First-principles data

Q: What does DFT (PBEsol) give for ordered Ba0.5Sr0.5HfO3 (P4/mmm, No. 123)?
A: The length of lattice vector a is 5.847 angstrom, the lattice constant c is 4.132 angstrom, the density is 7.969 g/cc, the nearest-neighbor distance averaged over all atoms is 2.236 angstrom, the min. Sr–1NN distance is 2.905 angstrom and the maximum first-shell Sr–neighbour separation r_max is 2.923 angstrom.

Task: estimate the DFT (PBEsol) result for ordered Sn0.75Ge0.25O2 (Cmmm, No. 65) (+2% uniaxial strain along [010]).
Answer: length of lattice vector a 6.632 angstrom, lattice parameter b 6.772 angstrom, lattice constant c 6.236 angstrom, density 6.602 g/cc, nearest-neighbor distance averaged over all atoms 1.979 angstrom and min. Sn–1NN distance 2.040 angstrom

Q: What does DFT (PBEsol) give for IrAg2Ni (Pmm2, No. 25) (at 12 GPa)?
A: The length of lattice vector a is 2.653 angstrom, the lattice parameter b is 4.353 angstrom, the lattice constant c is 4.725 angstrom, the density is 14.20 g/cc, the nearest-neighbor distance averaged over all atoms is 2.626 angstrom and the average distance from the Ir site to its 12 nearest neighbors is 2.677 angstrom.

Task: estimate the DFT (PBEsol) result for InAl2P3 (Imm2, No. 44).
Answer: length of lattice vector a 3.960 angstrom, lattice parameter b 11.87 angstrom, lattice constant c 5.600 angstrom, density 3.301 g/cc and nearest-neighbor distance averaged over all atoms 2.390 angstrom